First-principles data

With DFT-r2SCAN, we obtain for As4Ba3Mg2 in C2/m, No. 12 a formation energy of -1.21 eV per atom. Calculations on In5IrRh4 in P4/mmm, No. 123 with DFT-PBEsol yield a formation energy of -0.36 eV per atom. Calculations on Ti3NSe in Cmcm with DFT-PBEsol yield a formation energy of -1.37 eV per atom. With r²SCAN+rVV10, we obtain for As2CrLa in R-3m, No. 166 a formation energy of -1.04 eV per atom. Calculations on In4Po3Rb4Te in Cm, No. 8 with PET-MAD-S 1.6 (machine-learned potential) yield a formation energy of -0.75 eV per atom. Calculations on Co5Nb in Cmmm, No. 65 with DFT-r2SCAN yield a formation energy of 0.01 eV per atom. Calculations on VRh3 in P63/mmc with DFT-PBEsol yield a formation energy of -0.41 eV per atom. Calculations on CuSc5Se8 in F-43m, No. 216 with PET-MAD-S 1.6 (machine-learned potential) yield a formation energy of -1.73 eV per atom. Calculations on Ca2In3 in Fdd2, No. 43 with DFT-PBEsol yield a formation energy of -0.45 eV per atom. Calculations on F6MgRa2 in I4/mmm, No. 139 with PET-MAD-S 1.6 (machine-learned potential) yield a formation energy of -4.06 eV per atom. Calculations on Au2Ca3Cl2O4Sr in Pm, No. 6 with DFT-PBEsol yield a formation energy of -2.17 eV per atom. Calculations on SeTe7Zn8 in Pmm2, No. 25 with r²SCAN+D3(BJ)-ATM yield a formation energy of -0.57 eV per atom. Calculations on Rb2Li2ZnCdSe4 in C222 with SCAN+rVV10 yield a formation energy of -1.21 eV per atom. Calculations on HfIn8Zr5 in Cmmm, No. 65 with PET-MAD-S 1.6 (machine-learned potential) yield a formation energy of -0.24 eV per atom. With PET-OMat-S (machine-learned potential), we obtain for V5Co in Cmmm a formation energy of -0.10 eV per atom. With r²SCAN+rVV10, we obtain for La2PtAl in R3m a formation energy of -0.78 eV per atom. With DFT-r2SCAN, we obtain for Pd2SSeTe2 in P3m1, No. 156 (remark: doubtful: it includes the strain energy of another functional's geometry) a formation energy of -0.30 eV per atom. With DFT-r2SCAN, we obtain for Dy3In5Pd in P-62m, No. 189 a formation energy of -0.71 eV per atom. Calculations on Cd2SeTe in Pmn21 with DFT (LDA) (remark: doubtful: it includes the strain energy of another functional's geometry) yield a formation energy of -0.42 eV per atom. Calculations on Ga2HfPd in Pnma, No. 62 with DFT-PBEsol yield a formation energy of -0.66 eV per atom. Calculations on KS2Se2SiY in P2_1, No. 4 with DFT-r2SCAN yield a formation energy of -1.55 eV per atom. Calculations on Nb2Si in I4/mcm with r²SCAN+SOC yield a formation energy of -0.64 eV per atom. Calculations on AsHRb2Sn in P2_1/m, No. 11 with PET-OMat-S (machine-learned potential) yield a formation energy of -0.32 eV per atom. With PET-OMat-S+D3(BJ) (machine-learned potential), we obtain for a sheet of 2H-MoSSe in P6_3mc, No. 186 (1 layer) a formation energy of -0.74 eV per atom.